Ir4 Ta1 Ti1 [F4̄3m] by PBE -> density 17.19 g/cm³, mean distance to the nearest neighbour 2.718 Å, lattice constant a 7.278 Å, mean distance from the Ir site to its 6 nearest neighbours 2.573 Å
Eu1 Ge1 N2 [P3m1] by PET-OMat-S (machine-learned potential) -> elastic constant C44 7.23 GPa
AgTaO3 [R-3c], +4.5% uniaxial strain along [1-100] by r2SCAN+rVV10 (remark: doubtful) -> hole mass (harmonic mean over directions) 1.542 m_e
Bi2 Co1 Mn1 V2 [R3m] by PBE+U -> volume 17.8 Å³ per atom
C1 Fe4 Hf2 Sn1 [P4/mmm] by RPBE (remark: doubtful) -> density of states within about 0.2 eV of the Fermi level 0.191 states/eV per atom
Ag1 B1 S2 [R3m] by PBE -> energy of formation 0.04 eV per atom
In2PAs [P-4m2], +0.8% biaxial strain in the (110) plane by LDA -> lowest optical phonon at the zone centre (negative if imaginary) 56.86 cm⁻¹
C3 Hf1 Mo1 Ta1 [C2/c] by r²SCAN (remark: doubtful: it includes the strain energy of another functional's geometry) -> energy relative to the Imm2 order 0.377 meV/atom
VCuBr2F [P2/m], at 10 GPa by PBEsol -> density of states within about 0.2 eV of the Fermi level 0.469 states/eV per atom, spin polarisation near the Fermi level 58.52 %, largest spin moment on one atom 2.324 μB
BiVO4 [Cmmm] by PBE -> shear modulus (Hill average) 59.65 GPa, Young's modulus (Hill average) 158.0 GPa, Poisson's ratio (Hill average) 0.324, longitudinal speed of sound in a polycrystal 5.794 km/s, transverse speed of sound in a polycrystal 2.956 km/s, elastic Debye temperature 418.0 K
Cu1 Fe1 Ni3 Pt3 [P4̄m2] by PBE -> net moment 0.75 μB per atom
C5 Si3, freestanding sheet, ε_biax = +1.6% in plane by LDA -> energy relative to the unstrained cell 9.140 meV/atom, mean in-plane stress, positive in tension 4.629 N/m
ordered Zr₀.₅Ti₀.₅O₂ [C2/m], (010) plane strained biaxially by -0.75% by PBEsol -> lattice constant a 12.61 Å, lattice constant b 3.887 Å, lattice constant c 6.713 Å, density 4.289 g/cm³, mean distance to the nearest neighbour 1.902 Å, shortest distance from O to its first shell of neighbours 1.750 Å [experiment: unstrained Zr0.5Ti0.5O2 (orthorhombic, Pbcn): density = 5.15 g/cm³ (theoretical density from unit cell)]
Mn1 Na1 O3 Rb1 [Cmcm] by r²SCAN -> largest spin moment on one atom 2.730 μB
thortveitite-type Mn₂P₂O₇, (100) plane strained biaxially by -1% by HSE06 -> largest spin moment on one atom 4.594 μB
Li3 Nb1 S4 [P4̄3m], +2.25% biaxial strain parallel to (001), zero out-of-plane strain by optB88-vdW (remark: doubtful) -> hole mass (harmonic mean over directions) 2.068 m_e